First-principles data

We ran DFT-r2SCAN on Al<sub>5</sub>NbSc<sub>6</sub> (space group #71) and found that its V/N is 19.6 Å³ per atom.

We ran r2SCAN+rVV10 on ZnAgCsSe<sub>2</sub> (space group #67) and found that its ΔE<sub>hull</sub> is 11 meV/atom, its cohesion energy is 3.07 eV atom⁻¹ and its crystallographic density D<sub>x</sub> is 5.45 g/cm^3.

We ran DFT-r2SCAN on IrRaNaH<sub>6</sub> (space group #216) and found that its principal component of the electric field gradient at the sodium site is 0.00 ×10²¹ V/m², its principal component of the electric field gradient at the radium site is 0.00 ×10²¹ V/m², its principal component of the electric field gradient at the iridium site is 0.00 ×10²¹ V/m², its principal component of the electric field gradient at the hydrogen site is 1.17 ×10²¹ V/m², its η<sub>Q</sub>(H) is 0.18 and its H NQCC (absolute value) is 0.081 MHz.

We ran DFT-r2SCAN on CaNaOF (space group #123) and found that its electron DOS effective mass is 0.49 m₀, its electron effective density of states (Nc) at 300 K is 8.6e+18 cm^-3, its gap to the next-higher conduction band is 0.74 eV, its effective mass of holes is 1.3 m₀, its hole DOS effective mass is 5.0 m₀ and its effective density of states for holes at T = 300 K is 2.8e+20 cm^-3.